First-principles data

1. orthorhombic ordered ZrS₀.₅Se₁.₅ (space group Pmn2₁): r2SCAN+D3(BJ) average volume per atom 25.2 Å³ per atom
2. cubic MgTiIrAl (110) (space group F4̄3m), film 8.8 angstroms in thickness: HSE12 calculated energy band gap 0.00 eV
3. TlAlPo2 (space group I4/mcm): r2SCAN Hill-averaged shear modulus G_H 13.27 GPa, aggregate Young's modulus Y (VRH) 33.69 GPa, elastic tensor component C11 33.64 GPa, elastic tensor component C12 18.38 GPa, elastic tensor component C13 15.21 GPa, elastic tensor component C33 58.59 GPa
4. 2H-silver: PBEsol+D3 electronic density of states near the Fermi level (within about 0.4 eV) 0.302 states/eV per atom
5. Pb6SeTe5 (space group Pmmm), neutral Pb vacancy (site 2 of 4), 24-atom cell, from the pure elements: PBEsol defect formation enthalpy ΔH_f 2.04 eV
6. tetragonal Y₃Cu (space group P4/mmm), Au atom occupying a Cu lattice site (AuCu), 25% Au substitution: mBEEF electronic density of states near the Fermi level (within about 0.4 eV) 1.280 states/eV per atom
7. orthorhombic AuHS (space group Aem2), sheet, 2-layer: vdW-DF3-opt2 energy of cleavage 0.36 J/m²
8. tetragonal Ta₂VW₃ (space group P4/mmm), neutral vanadium antisite on the Ta site, vs. pure elements, 24 atoms/cell: r2SCAN defect formation enthalpy ΔH_f 0.23 eV
9. monoclinic NbW₅Mo₂ (space group C2/m), neutral Mo vacancy (VMo), vs. pure elements, 24 atoms/cell: PET-OMat-S (machine-learned potential) defect formation enthalpy ΔH_f 3.59 eV
10. Ti₅C₃Si₂ MAX phase, Ta atom occupying a Ti lattice site (TaTi) (site 1 of 3), 1 in every 20 substituted: PBEsol substitution energy E_sub 0.11 eV
11. tetragonal Fe₆PtPdNi₂ (space group P4mm): WC electronic density of states near the Fermi level (within about 0.4 eV) 0.956 states/eV per atom, spin polarisation near the Fermi level -40.45 %, maximum local spin moment 2.775 μB
12. Ti3Sn2N5 (space group C2/m), (100) surface, 5.0 Å film: HSE06 electronic density of states near the Fermi level (within about 0.2 eV) 0.079 states/eV per atom
13. AcFBrI, O atom occupying a F lattice site (OF) in a sheet, 1 in every 9 substituted: r2SCAN+rVV10 (remark: doubtful) electron work function 7.10 eV
14. Bi4S5Se (space group C2/m): PBEsol+D3 (remark: doubtful) effective mass of electrons 0.19 m₀
15. tetragonal CaRhNiSi₂ (space group I4̄m2): PBEsol electronic density of states near the Fermi level (within about 0.2 eV) 0.563 states/eV per atom, Hill-averaged shear modulus G_H 62.64 GPa, aggregate Young's modulus Y (VRH) 160.9 GPa, elastic tensor component C11 188.9 GPa, elastic tensor component C12 74.12 GPa, elastic tensor component C13 99.78 GPa
16. cubic ScAuZnIn (110) (space group F4̄3m), film 11.7 angstroms in thickness: r2SCAN electronic density of states near the Fermi level (within about 0.2 eV) 0.402 states/eV per atom